Compound; Space group; System; Theory; Remark; Result
hexagonal YGaO₃; P6₃cm; substitutional tin impurity at the gallium site (SnGa), site fraction 1/6; HSE06; -; "calculated widest gap in the density of states around EF 3.496 eV; calculated highest occupied to lowest unoccupied eigenvalue gap 0.000 eV"
potassium metatitanate (K₂TiO₃); Cmcm; substitutional hafnium impurity at the titanium site (HfTi), site fraction 1/6; B3LYP; doubtful: the cell isn't fully relaxed; "calculated widest gap in the density of states around EF 5.537 eV; calculated highest occupied to lowest unoccupied eigenvalue gap 5.537 eV"
ordered PbS₀.₇₅Se₀.₂₅; Cmmm; neutral selenium vacancy (VSe), supercell of 32 atoms; DSH; -; "calculated widest gap in the density of states around EF 0.216 eV; calculated highest occupied to lowest unoccupied eigenvalue gap 0.000 eV"
half-Heusler TiPtGe; F-43m; -; BLYP; -; "calculated widest gap in the density of states around EF 0.891 eV; calculated highest occupied to lowest unoccupied eigenvalue gap 0.891 eV"
NbCl₃Br; C2/m; neutral bromine self-interstitial (Brᵢ), supercell of 30 atoms; HSE06+D3(BJ); -; "calculated widest gap in the density of states around EF 1.463 eV; calculated highest occupied to lowest unoccupied eigenvalue gap 1.463 eV; net magnetic moment of the simulation cell (spin only) 1 μ_B; maximum atom-resolved spin moment 0.446 μ_B"
SnSb2Te4; R-3m; P substituting for Sb, 1 in 8; LDA; -; "calculated widest gap in the density of states around EF 0.261 eV; calculated highest occupied to lowest unoccupied eigenvalue gap 0.261 eV"
ordered Hf₀.₂₅Ti₀.₇₅O₂; Cm; neutral titanium self-interstitial (Tiᵢ), supercell of 36 atoms; HSE06; -; "calculated widest gap in the density of states around EF 3.146 eV; calculated highest occupied to lowest unoccupied eigenvalue gap 0.876 eV"
BaRhBiO₆; P312; neutral oxygen vacancy (VO), supercell of 27 atoms; r2SCAN; -; "calculated widest gap in the density of states around EF 0.261 eV; calculated highest occupied to lowest unoccupied eigenvalue gap 0.018 eV"